DFT results

Crystal; Case; Theory; Remark; Result
Si32P4O74 supercell representing PSG with Si/P = 8; reaction Si-O + HBr → Si-Br + H-O of one molecule with one Si-O bond, at one 1.63 Å bond picked for a low transition state, with the attacked Si bonded to 4 O, and the leaving O to 2 Si at an angle of 126° to the bond; r²SCAN+rVV10; "the glass is a bond-switching model; the attacked bond doesn't fully break"; "calculated gamma-point energy gap of the simulation cell at the TS geometry 4.62 eV; calculated cell bandgap at the Γ point after the reaction 5.27 eV"
gas-phase dissociative electron attachment e⁻ + Pd(hfac)2 → Pd(hfac)⁻ + hfac; hfac: hexafluoroacetylacetonato; B2GP-PLYP-D3(BJ)//ωB97X-D3(BJ); not checked against measurements; thermodynamic threshold energy at 0 K 1.74 eV
periodic (100) heterostructure of rutile-structured TiO2 and ZrO2; 2 and 2 cation planes in turn, stress-free, space group Pc, the ideal rutile cell's axes; DFT (PBEsol); not checked against measurements; "a-axis length 4.716 Å; b 4.707 Å; cell length c 3.147 Å; cell volume divided by the number of formula units 34.93 Å3; largest absolute difference between a cell angle and 90° 0.2 deg"
Ge(111) with a monolayer of H (one on each outermost Ge atom); etch step (*Ge)SiHF2 + H2O(g) → *GeH + SiHF2(OH)(g) (H2O breaking the last Si-Ge back bond), 1.25 nm² cell; r²SCAN+rVV10; -; "transition-state shift in the cell's outward dipole moment, referenced to the surface before the step 0.19 e Å; Hirshfeld charge at the saddle point on the Ge atom taking part in the reaction -0.08 e; Hirshfeld charge at the saddle point on the Si atom taking part in the reaction 0.53 e; Hirshfeld charge at the saddle point on the O atom taking part in the reaction -0.12 e; Hirshfeld charge at the saddle point on the H atom taking part in the reaction 0.11 e; shift in the out-of-plane dipole per cell relative to the pre-step surface (positive toward vacuum, after reaction and loss of any volatile product) 0.14 e Å"